DFT results

Crystal & Symmetry & System & Method & Remark & Result \\
\hline
BaV$_{2}$Sb$_{2}$ & Pmm2 & - & DFT-r2SCAN & - & mean atomic volume 28.3 Å^3/atom \\
Zr(CN$_{2}$)$_{2}$ & P4/nbm & - & r2SCAN+rVV10 & - & enthalpy of formation -0.50 eV/atom \\
K2TaNb3O11 & P1 & - & DFT-r2SCAN & - & compression modulus 142 GPa \\
Sc$_{2}$MoN$_{3}$ & C222 & start: HSE06 & spin-polarised G₀W₀@HSE06 (with r2SCAN+U's spin-orbit coupling added) & - & QP band gap E$_{g}$ (G0W0/HSE06, with SOC) 0.87 eV; CBM spin splitting (G0W0+SOC, HSE06 starting point) 0.00 eV; energy of the lowest unoccupied d state above the CBM (G0W0 on HSE06, with SOC) 0.00 eV \\
AgNbO$_{4}$ & P2$_{1}$/c & - & DFT-r2SCAN & - & enthalpy of formation -1.61 eV/atom \\
NaFeCr$_{4}$S$_{8}$ & F$\bar{4}$3m & - & DFT-r2SCAN & - & volumetric mass density 3.44 g/cm³; decomposition energy ΔE$_{d}$ (compound minus competing phases) 37 meV/atom; atomization energy per atom 4.08 eV/atom \\
Ba$_{2}$GaSe$_{3}$ & P2$_{1}$/c & - & DFT-r2SCAN & - & volumetric mass density 4.63 g/cm³; decomposition energy ΔE$_{d}$ (compound minus competing phases) 37 meV/atom; atomization energy per atom 4.21 eV/atom \\
BiTiOsO$_{6}$ & R3 & - & DFT-HSE06 & - & calculated bandgap 1.41 eV \\
LaNiO$_{2}$ & C2/m & - & r2SCAN+U & - & magnetic moment per atom 0.00 μ_B/atom \\
Fe6Sn2C & P-3m1 & - & DFT-r2SCAN & - & magnetic moment per atom 0.00 μ_B/atom \\
BiFe$_{3}$O$_{6}$ & Pc & - & r2SCAN+U+rVV10 & - & maximum local magnetic moment 3.92 μB; net magnetization 0.00 T; lowest energy among non-FM spin configurations, referenced to FM -225 meV per magnetic atom \\
SrInGaO$_{4}$ & Pmn2$_{1}$ & - & DFT-r2SCAN & - & mean atomic volume 12.1 Å^3/atom \\
LaCu2Au4 & P63/mcm & - & DFT-r2SCAN & - & enthalpy of formation -0.47 eV/atom \\
Mg$_{4}$NiO$_{5}$ & I4/m & - & r2SCAN+U & - & compression modulus 174 GPa \\
Al2B5 & C2/m & - & PET-MAD, harmonic, on a structure that the potential relaxed and DFT didn't & - & MLIP-predicted lowest ω$_{opt}$(Γ) (< 0 if imaginary) 263 cm-1; MLIP highest zone-center phonon frequency without the non-analytical correction 945 cm-1; minimum phonon frequency over cell-doubling q-points with a machine-learned interatomic potential (negative values denote imaginary frequencies) 170 cm-1; frequency of the most unstable phonon mode with a machine-learned interatomic potential (negative, or 0 if all modes are stable) 0 cm-1; highest phonon frequency from a machine-learned interatomic potential 961 cm-1; mean phonon frequency ⟨ω⟩ (MLIP) 545 cm-1 \\
Ni$_{6}$Ir & R$\bar{3}$ & no spin & DFT-r2SCAN & - & volumetric mass density 11.75 g/cm³; atomization energy per atom 4.94 eV/atom; density of states at the Fermi level 1.895 per eV per atom \\
ScZrF$_{7}$ & P2$_{1}$ & - & r2SCAN+rVV10 & - & enthalpy of formation -4.17 eV/atom \\
K$_{4}$FeTe$_{3}$ & P2$_{1}$3 & - & DFT-r2SCAN & - & magnetic moment per atom 0.00 μ_B/atom \\
HoRuB2 & Pnma & - & DFT-r2SCAN & - & mean atomic volume 12.2 Å^3/atom \\
Ti$_{2}$SnRu$_{3}$O$_{12}$ & I4$_{1}$md & - & r2SCAN+U & - & rigidity modulus 103 GPa; elastic modulus (E) 271 GPa \\
InSnTe & R$\bar{3}$m & - & r2SCAN+rVV10 & - & enthalpy of formation -0.28 eV/atom \\
ZnSc$_{2}$CrO$_{6}$ & R3 & - & r2SCAN+U & - & mean atomic volume 10.7 Å^3/atom \\
Cr$_{6}$Se$_{2}$S$_{7}$ & Pca2$_{1}$ & - & r2SCAN+rVV10 & - & maximum local magnetic moment 2.85 μB; net magnetization 0.81 T; lowest energy among non-FM spin configurations, referenced to FM 9 meV per magnetic atom \\
BaY$_{2}$Mg$_{2}$C$_{3}$ & P4/mmm & - & DFT-r2SCAN & the magnetic order is undecided & magnetic moment per atom 0.02 μ_B/atom \\